Calculations on CsAgCaCl<sub>4</sub> (P2<sub>1</sub>/m) with HSE06 yield a calculated smallest direct band-gap energy E<sub>g</sub>,dir of 5.02 eV and a calculated fundamental gap including spin–orbit effects of 4.94 eV.
Calculations on NaLi<sub>2</sub>AsF<sub>6</sub> (R3) with HSE06 yield a calculated smallest direct band-gap energy E<sub>g</sub>,dir of 6.89 eV and a calculated fundamental gap including spin–orbit effects of 6.81 eV.
Calculations on MoBr<sub>2</sub>Cl<sub>3</sub> (P-1) with HSE06 yield a calculated smallest direct band-gap energy E<sub>g</sub>,dir of 1.12 eV.
Calculations on Na<sub>2</sub>Fe(AsO<sub>4</sub>)(CO<sub>3</sub>) (P2<sub>1</sub>/m) with HSE06 yield a calculated smallest direct band-gap energy E<sub>g</sub>,dir of 3.56 eV.
With HSE06, we obtain for Ba<sub>2</sub>CoB<sub>6</sub>O<sub>12</sub> (R-3) a calculated smallest direct band-gap energy E<sub>g</sub>,dir of 4.94 eV.
With r²SCAN+rVV10, we obtain for Cs<sub>2</sub>Ga<sub>6</sub>Ge<sub>3</sub>Te<sub>14</sub> (P-3m1) a calculated smallest direct band-gap energy E<sub>g</sub>,dir of 0.79 eV and a calculated fundamental gap including spin–orbit effects of 0.64 eV.
Calculations on OsBr<sub>2</sub>F<sub>2</sub> (Cmmm) with HSE06 yield a calculated smallest direct band-gap energy E<sub>g</sub>,dir of 2.46 eV.
With HSE06, we obtain for NaLi<sub>3</sub>Pa<sub>2</sub>Se<sub>6</sub> (C2/m) a calculated smallest direct band-gap energy E<sub>g</sub>,dir of 1.94 eV.
With r²SCAN+rVV10, we obtain for Cd<sub>2</sub>Sb<sub>3</sub>Br (C2/c) a calculated smallest direct band-gap energy E<sub>g</sub>,dir of 1.41 eV and a calculated fundamental gap including spin–orbit effects of 1.05 eV.
Calculations on C<sub>20</sub>H<sub>14</sub>OS (P2<sub>1</sub>/m) with HSE06 yield a calculated smallest direct band-gap energy E<sub>g</sub>,dir of 1.89 eV and a calculated fundamental gap including spin–orbit effects of 1.87 eV.
Calculations on CdGaCrO<sub>4</sub> (Imma) with HSE06 yield a calculated smallest direct band-gap energy E<sub>g</sub>,dir of 3.49 eV.
Calculations on Hg<sub>2</sub>GeS (R3m) with HSE06 yield a calculated smallest direct band-gap energy E<sub>g</sub>,dir of 1.13 eV, a calculated fundamental gap including spin–orbit effects of 0.39 eV and a calculated direct band gap with SOC of 1.04 eV.
With HSE06, we obtain for AcRuO<sub>4</sub>Br (C2/m) a calculated smallest direct band-gap energy E<sub>g</sub>,dir of 2.12 eV.
Calculations on Ba3Ca2(PO4)3F (P63/m) with HSE06 yield a calculated smallest direct band-gap energy E<sub>g</sub>,dir of 6.94 eV and a calculated fundamental gap including spin–orbit effects of 6.94 eV.
With HSE06, we obtain for Mn<sub>3</sub>GeO<sub>4</sub> (Pmn2<sub>1</sub>) a calculated smallest direct band-gap energy E<sub>g</sub>,dir of 2.67 eV.
Calculations on RbPmTe<sub>2</sub> (R-3m) with r²SCAN+rVV10 (remark: 4f levels left out) yield a calculated smallest direct band-gap energy E<sub>g</sub>,dir of 2.29 eV, a calculated fundamental gap including spin–orbit effects of 1.24 eV and a calculated direct band gap with SOC of 2.08 eV.
Calculations on CsPtHCl<sub>6</sub> (P1) with r²SCAN+rVV10 yield a calculated smallest direct band-gap energy E<sub>g</sub>,dir of 1.84 eV and a calculated fundamental gap including spin–orbit effects of 1.71 eV.
With HSE06, we obtain for Ta2Se3S6 (P-1) a calculated smallest direct band-gap energy E<sub>g</sub>,dir of 1.39 eV, a calculated fundamental gap including spin–orbit effects of 1.22 eV and a calculated direct band gap with SOC of 1.38 eV.
With HSE06, we obtain for RhGeS<sub>3</sub> (C2/m) a calculated smallest direct band-gap energy E<sub>g</sub>,dir of 1.25 eV and a calculated fundamental gap including spin–orbit effects of 1.14 eV.
With HSE06, we obtain for C<sub>17</sub>H<sub>11</sub>NO<sub>4</sub> (P-1) a calculated smallest direct band-gap energy E<sub>g</sub>,dir of 4.00 eV and a calculated fundamental gap including spin–orbit effects of 3.98 eV.
With HSE06, we obtain for triclinic Y6RuCl10 (P-1) a calculated smallest direct band-gap energy E<sub>g</sub>,dir of 0.73 eV.
With HSE06, we obtain for Pb<sub>3</sub>SeS<sub>2</sub> (C2/c) a calculated smallest direct band-gap energy E<sub>g</sub>,dir of 0.77 eV, a calculated fundamental gap including spin–orbit effects of 0.25 eV and a calculated direct band gap with SOC of 0.25 eV.
With HSE06, we obtain for K<sub>2</sub>HfCl<sub>8</sub> (C2/m) a calculated smallest direct band-gap energy E<sub>g</sub>,dir of 4.40 eV, a calculated fundamental gap including spin–orbit effects of 4.40 eV and a calculated direct band gap with SOC of 4.40 eV.
With HSE06, we obtain for Ba<sub>3</sub>WP<sub>4</sub> (Pbca) a calculated smallest direct band-gap energy E<sub>g</sub>,dir of 1.40 eV, a calculated fundamental gap including spin–orbit effects of 1.39 eV and a calculated direct band gap with SOC of 1.39 eV.
With HSE06, we obtain for Ba5Bi2O2 (C2/m) a calculated smallest direct band-gap energy E<sub>g</sub>,dir of 1.51 eV, a calculated fundamental gap including spin–orbit effects of 1.11 eV and a calculated direct band gap with SOC of 1.11 eV.
Calculations on Fe2OBr3 (C2/m) with HSE06 yield a calculated smallest direct band-gap energy E<sub>g</sub>,dir of 1.73 eV.
Calculations on Na2CaCeSe4 (P2/m) with HSE06 yield a calculated smallest direct band-gap energy E<sub>g</sub>,dir of 2.02 eV, a calculated fundamental gap including spin–orbit effects of 1.61 eV and a calculated direct band gap with SOC of 1.86 eV.
With GW (G0W0@r²SCAN), we obtain for MgHgS<sub>2</sub> (P3m1) a calculated smallest direct band-gap energy E<sub>g</sub>,dir of 1.99 eV, a quasi-particle pole strength at the valence band top of 0.75, a quasi-particle pole strength at the conduction band bottom of 0.79, a calculated fundamental gap including spin–orbit effects of 1.96 eV and a calculated direct band gap with SOC of 1.96 eV.
Calculations on MgMnTeO<sub>6</sub> (P-31c) with HSE06 yield a calculated smallest direct band-gap energy E<sub>g</sub>,dir of 4.02 eV and a calculated fundamental gap including spin–orbit effects of 3.99 eV.
With HSE06, we obtain for Cr<sub>2</sub>(PO<sub>4</sub>)I (P2<sub>1</sub>/c) a calculated smallest direct band-gap energy E<sub>g</sub>,dir of 3.15 eV and a calculated fundamental gap including spin–orbit effects of 3.09 eV.
Calculations on TlCu<sub>2</sub>Br<sub>3</sub> (Cmcm) with HSE06 yield a calculated smallest direct band-gap energy E<sub>g</sub>,dir of 3.33 eV, a calculated fundamental gap including spin–orbit effects of 2.93 eV and a calculated direct band gap with SOC of 3.13 eV.
With HSE06, we obtain for CaTaBO5 (C2/c) a calculated smallest direct band-gap energy E<sub>g</sub>,dir of 4.96 eV, a calculated fundamental gap including spin–orbit effects of 4.89 eV and a calculated direct band gap with SOC of 4.93 eV.